{"formula": "orthorhombic ZrPtGe₂", "sg": "No. 31", "xc": "PET-OMat-S (machine-learned potential)", "lowest optical phonon at the zone centre (negative if imaginary) [cm⁻¹]": 58.18}
{"formula": "rhombohedral ordered InTe₀.₅Se₀.₅", "sg": "No. 160", "xc": "PBE+D4", "lowest optical phonon at the zone centre (negative if imaginary) [cm⁻¹]": 35.56}
{"formula": "trigonal YScInN₃", "sg": "No. 156", "xc": "DFT (PBE)", "lowest optical phonon at the zone centre (negative if imaginary) [cm⁻¹]": 98.10}
{"formula": "FeCo2Pt", "sg": "Pmmm", "xc": "DFT (PBEsol)", "lowest optical phonon at the zone centre (negative if imaginary) [cm⁻¹]": 119.2}
{"formula": "monoclinic Zr₅CN₄", "sg": "No. 12", "xc": "PET-OMAD-S (machine-learned potential)", "lowest optical phonon at the zone centre (negative if imaginary) [cm⁻¹]": 147.3}
{"formula": "InGaAlAs3", "sg": "P3m1", "xc": "DFT (PBEsol)", "lowest optical phonon at the zone centre (negative if imaginary) [cm⁻¹]": 43.52}
{"formula": "InGaNAs", "sg": "R3m", "xc": "PET-MAD-S 1.6 (machine-learned potential)", "lowest optical phonon at the zone centre (negative if imaginary) [cm⁻¹]": 63.99}
{"formula": "orthorhombic Na₂PdAs₂", "sg": "No. 63", "xc": "PET-MAD-S 1.6+D3(BJ) (machine-learned potential)", "lowest optical phonon at the zone centre (negative if imaginary) [cm⁻¹]": 15.12}
{"formula": "monoclinic Sb₂BiBrI₂", "sg": "No. 4", "xc": "PET-MAD-S 1.6+D3(BJ) (machine-learned potential)", "remark": "doubtful: it relaxed to a cell whose proportions differ from the given one's by over 8%", "lowest optical phonon at the zone centre (negative if imaginary) [cm⁻¹]": 18.22}
{"formula": "hexagonal MoPBr", "sg": "No. 186", "xc": "PET-MAD-S 1.6+D3(BJ) (machine-learned potential)", "lowest optical phonon at the zone centre (negative if imaginary) [cm⁻¹]": 26.38}
{"formula": "cubic Fe₃Sn", "sg": "No. 225", "xc": "DFT (PBEsol)", "lowest optical phonon at the zone centre (negative if imaginary) [cm⁻¹]": 179.2}
{"formula": "orthorhombic MnFe₂Co", "sg": "No. 44", "xc": "PET-OMat-S (machine-learned potential)", "lowest optical phonon at the zone centre (negative if imaginary) [cm⁻¹]": 165.0}
{"formula": "monoclinic MnCu₅", "sg": "No. 10", "xc": "SevenNet-0 (machine-learned potential)", "lowest optical phonon at the zone centre (negative if imaginary) [cm⁻¹]": 84.91}
{"formula": "orthorhombic RhIrO₄", "sg": "No. 65", "xc": "SevenNet-0 (machine-learned potential)", "lowest optical phonon at the zone centre (negative if imaginary) [cm⁻¹]": 137.6}
{"formula": "Mg4ZnO5", "sg": "C2/m", "xc": "DFT (PBEsol)", "lowest optical phonon at the zone centre (negative if imaginary) [cm⁻¹]": 146.2}
{"formula": "trigonal NbMo₂", "sg": "No. 164", "xc": "DFT (PBE)", "lowest optical phonon at the zone centre (negative if imaginary) [cm⁻¹]": 198.0}
{"formula": "rhombohedral ordered AlP₀.₈As₀.₂", "sg": "No. 160", "xc": "PET-OMAD-S+D3(BJ) (machine-learned potential)", "lowest optical phonon at the zone centre (negative if imaginary) [cm⁻¹]": 55.97}
{"formula": "tetragonal TiTaRuCo", "sg": "No. 99", "xc": "PET-OMat-S (machine-learned potential)", "lowest optical phonon at the zone centre (negative if imaginary) [cm⁻¹]": 125.5}
{"formula": "monoclinic VMo₂GeSi₅", "sg": "No. 8", "xc": "SevenNet-0 (machine-learned potential)", "lowest optical phonon at the zone centre (negative if imaginary) [cm⁻¹]": 99.96}
{"formula": "orthorhombic TiSnSe₄", "sg": "No. 74", "xc": "PET-OMAD-S (machine-learned potential)", "lowest optical phonon at the zone centre (negative if imaginary) [cm⁻¹]": -28.22}
{"formula": "orthorhombic Ta₂CuAl", "sg": "No. 47", "xc": "DFT (PBE)", "lowest optical phonon at the zone centre (negative if imaginary) [cm⁻¹]": 74.56}
{"formula": "orthorhombic ordered Ta₀.₅Nb₀.₅P", "sg": "No. 44", "xc": "PET-MAD-S 1.6 (machine-learned potential)", "lowest optical phonon at the zone centre (negative if imaginary) [cm⁻¹]": 148.5}
{"formula": "rhombohedral ScAlO₃", "sg": "No. 161", "xc": "MACE-MPA-0 (machine-learned potential)", "lowest optical phonon at the zone centre (negative if imaginary) [cm⁻¹]": 224.8}
{"formula": "orthorhombic ordered TaAs₀.₅P₀.₅", "sg": "No. 44", "xc": "DFT-LDA", "lowest optical phonon at the zone centre (negative if imaginary) [cm⁻¹]": 133.3}